Calculated properties

r²SCAN predicts that Sn₂PtRuTa₂ (space group I4̄2d) has a per-axis rms displacement of Ta atoms from equilibrium at 298 K of 0.058 angstrom, a per-axis rms displacement of Ru atoms from equilibrium at 298 K of 0.057 angstrom, a per-axis rms displacement of Pt atoms from equilibrium at 298 K of 0.060 angstrom and a per-axis rms displacement of Sn atoms from equilibrium at 298 K of 0.064 angstrom.

r²SCAN+rVV10 gives C8H10N4NiO6S2 (space group P-1) a per-axis rms displacement of Ni atoms from equilibrium at 298 K of 0.115 angstrom, a per-axis rms displacement of C atoms from equilibrium at 298 K of 0.115 angstrom, a per-axis rms displacement of O atoms from equilibrium at 298 K of 0.139 angstrom, a per-axis rms displacement of N atoms from equilibrium at 298 K of 0.123 angstrom, a per-axis rms displacement of H atoms from equilibrium at 298 K of 0.172 angstrom and a per-axis rms displacement of S atoms from equilibrium at 298 K of 0.126 angstrom.

r²SCAN gives PuH2CP2O6 (space group C2/m) a per-axis rms displacement of Pu atoms from equilibrium at 298 K of 0.073 angstrom, a per-axis rms displacement of H atoms from equilibrium at 298 K of 0.165 angstrom, a per-axis rms displacement of C atoms from equilibrium at 298 K of 0.092 angstrom, a per-axis rms displacement of P atoms from equilibrium at 298 K of 0.077 angstrom and a per-axis rms displacement of O atoms from equilibrium at 298 K of 0.100 angstrom.

r²SCAN+rVV10 predicts that AuAgS₂ (space group C2/m) has a per-axis rms displacement of Ag atoms from equilibrium at 298 K of 0.166 angstrom, a per-axis rms displacement of Au atoms from equilibrium at 298 K of 0.108 angstrom and a per-axis rms displacement of S atoms from equilibrium at 298 K of 0.119 angstrom.

r²SCAN+U predicts that V₂Ga₂O₇ (space group C2/c) has a per-axis rms displacement of Ga atoms from equilibrium at 298 K of 0.080 angstrom, a per-axis rms displacement of V atoms from equilibrium at 298 K of 0.079 angstrom and a per-axis rms displacement of O atoms from equilibrium at 298 K of 0.103 angstrom.

r²SCAN+U gives WCoZn₂O₆ (space group R3) a per-axis rms displacement of Zn atoms from equilibrium at 298 K of 0.107 angstrom, a per-axis rms displacement of Co atoms from equilibrium at 298 K of 0.073 angstrom, a per-axis rms displacement of W atoms from equilibrium at 298 K of 0.062 angstrom and a per-axis rms displacement of O atoms from equilibrium at 298 K of 0.083 angstrom.

r²SCAN+U gives Cr₂CuCaBa₂F₁₄ (space group C2/c) a per-axis rms displacement of Ba atoms from equilibrium at 298 K of 0.098 angstrom, a per-axis rms displacement of Ca atoms from equilibrium at 298 K of 0.090 angstrom, a per-axis rms displacement of Cu atoms from equilibrium at 298 K of 0.090 angstrom, a per-axis rms displacement of Cr atoms from equilibrium at 298 K of 0.081 angstrom and a per-axis rms displacement of F atoms from equilibrium at 298 K of 0.116 angstrom.

r²SCAN+U gives Ba₂CoSe₂O₆Cl₂ (space group Pnnm) a per-axis rms displacement of Ba atoms from equilibrium at 298 K of 0.103 angstrom, a per-axis rms displacement of Co atoms from equilibrium at 298 K of 0.095 angstrom, a per-axis rms displacement of Se atoms from equilibrium at 298 K of 0.093 angstrom, a per-axis rms displacement of Cl atoms from equilibrium at 298 K of 0.124 angstrom and a per-axis rms displacement of O atoms from equilibrium at 298 K of 0.117 angstrom.

r²SCAN+rVV10 gives Bi₂SrBa₂ (space group P3̄m1) a per-axis rms displacement of Ba atoms from equilibrium at 298 K of 0.136 angstrom, a per-axis rms displacement of Sr atoms from equilibrium at 298 K of 0.154 angstrom and a per-axis rms displacement of Bi atoms from equilibrium at 298 K of 0.127 angstrom.

r²SCAN gives AlZnPSe (space group R3m) a per-axis rms displacement of Zn atoms from equilibrium at 298 K of 0.106 angstrom, a per-axis rms displacement of Al atoms from equilibrium at 298 K of 0.088 angstrom, a per-axis rms displacement of P atoms from equilibrium at 298 K of 0.084 angstrom and a per-axis rms displacement of Se atoms from equilibrium at 298 K of 0.090 angstrom.

r²SCAN predicts that Ba₇ScB₆O₁₈ (space group R3̄) has a per-axis rms displacement of Ba atoms from equilibrium at 298 K of 0.104 angstrom, a per-axis rms displacement of Sc atoms from equilibrium at 298 K of 0.081 angstrom, a per-axis rms displacement of B atoms from equilibrium at 298 K of 0.092 angstrom and a per-axis rms displacement of O atoms from equilibrium at 298 K of 0.113 angstrom.

r²SCAN gives AgReO₄ (silver(I) perrhenate) (space group I4₁/a) a per-axis rms displacement of Ag atoms from equilibrium at 298 K of 0.136 angstrom, a per-axis rms displacement of Re atoms from equilibrium at 298 K of 0.113 angstrom and a per-axis rms displacement of O atoms from equilibrium at 298 K of 0.139 angstrom.

r²SCAN predicts that CaYO(BO3) (space group Pnma) has a per-axis rms displacement of Ca atoms from equilibrium at 298 K of 0.080 angstrom, a per-axis rms displacement of Y atoms from equilibrium at 298 K of 0.068 angstrom, a per-axis rms displacement of B atoms from equilibrium at 298 K of 0.075 angstrom and a per-axis rms displacement of O atoms from equilibrium at 298 K of 0.086 angstrom.

r²SCAN predicts that FeZnCu₄Ge₂S₈ (space group Amm2) has a per-axis rms displacement of Cu atoms from equilibrium at 298 K of 0.117 angstrom, a per-axis rms displacement of Zn atoms from equilibrium at 298 K of 0.105 angstrom, a per-axis rms displacement of Fe atoms from equilibrium at 298 K of 0.098 angstrom, a per-axis rms displacement of Ge atoms from equilibrium at 298 K of 0.085 angstrom and a per-axis rms displacement of S atoms from equilibrium at 298 K of 0.091 angstrom.

r²SCAN+U gives FeCaF₄ (space group C2/c) a per-axis rms displacement of Ca atoms from equilibrium at 298 K of 0.086 angstrom, a per-axis rms displacement of Fe atoms from equilibrium at 298 K of 0.089 angstrom and a per-axis rms displacement of F atoms from equilibrium at 298 K of 0.110 angstrom.

r²SCAN gives ZrHfCa₂O₆ (space group P2₁/c) a per-axis rms displacement of Ca atoms from equilibrium at 298 K of 0.085 angstrom, a per-axis rms displacement of Hf atoms from equilibrium at 298 K of 0.056 angstrom, a per-axis rms displacement of Zr atoms from equilibrium at 298 K of 0.058 angstrom and a per-axis rms displacement of O atoms from equilibrium at 298 K of 0.083 angstrom.